Calculated properties

Task: estimate the PET-OMat-S (machine-learned potential) result for a substitutional Sn impurity at the Ge site in cubic V₇Ge (Pm3̄, no. 200) (on 1 of 4 sublattice sites).
Answer: substitutional energy 1.17 eV

Task: estimate the MACE-MPA-0 (machine-learned potential) result for Ir substituting for Co in CoPt3 (I4/mmm) (1 in 8).
Answer: substitutional energy 0.47 eV

Task: estimate the r2SCAN result for a substitutional Ge impurity at the Sb site (site 2 of 4) in rhombohedral ordered In₀.₆Al₀.₄P₀.₂Sb₀.₈ (R3m, no. 160) (on 1 of 16 sublattice sites).
Answer: substitutional energy 0.74 eV

Q: What does PBEsol give for a substitutional Al impurity at the Ti site in cubic Laves phase TiCo₂ (on 1 of 8 sublattice sites)?
A: The substitutional energy is 0.18 eV.

Task: estimate the r²SCAN+SOC result for Au substituting for Ru (next to 8 Al, 2 Co, 1 Ni and 3 Ru) in Ru3CoNi2Al6 (Amm2) (1 in 6).
Answer: substitutional energy 0.79 eV

Q: What does LDA give for a substitutional Cd impurity at the In site in trigonal In₂Ga₄As₃Sb₃ (P31m, no. 157) (on 1 of 6 sublattice sites) (remark: doubtful: it includes the strain energy of another functional's geometry)?
A: The substitutional energy is 0.48 eV.

Q: What does LDA give for a substitutional Al impurity at the Si site in tetragonal CoPdSi (P4/nmm, no. 129) (on 1 of 8 sublattice sites) (remark: doubtful: it includes the strain energy of another functional's geometry)?
A: The substitutional energy is 0.96 eV.

Task: estimate the r²SCAN+rVV10 result for In substituting for Cd (site 2 of 2) in Mg3Cd3Zn2Se8 (P-4) (1 in 6).
Answer: substitutional energy 1.12 eV